Simulation summary

crystal; symmetry; theory; polycrystalline transverse sound velocity [km s⁻¹]; θ_D^el [K]
Au5Rh3Ti4; C2/m, no. 12; PET-OMat-S (machine-learned potential); 2.027; 268.6
Mg2Si2P3As; C2, no. 5; PBEsol; 3.393; 407.6
Cr6AlGa2C3; C2/m; MACE-MPA-0 (machine-learned potential); 3.796; 566.1
GaLi4Br5; I4/m, no. 87; PBEsol; 1.957; 231.3